First-principles data

trigonal Mg1 S2 Se1 Zn2 (space group #156) was studied in GGA-PBE (remark: without LO-TO splitting), where its maximum zone-center phonon frequency (no LO-TO splitting) equals 343 cm⁻¹. Within GGA-PBEsol, hexagonal hafnium zirconium oxide HfZr5O6 (space group #174) (at the lattice parameters of HfTi5O6) is found to have a ⟨d_NN⟩ of 2.070 Å and a Zr-site bond distance averaged over the first neighbor shell of 2.090 Å. rhombohedral Cl1 Cs2 F1 (space group #166) ((0001)-plane biaxial strain: +2.4%) was studied in SevenNet-0 (machine-learned potential), where its ΔE vs. the undeformed cell equals 3.395 meV/atom and its average in-plane normal stress (+ tensile, − compressive) equals 0.603 GPa. baddeleyite (ZrO2) ((001)-plane biaxial strain: +1.5%) was studied in GGA-PBE (remark: doubtful), where its directionally averaged hole effective mass (harmonic mean) equals 2.362 m_e.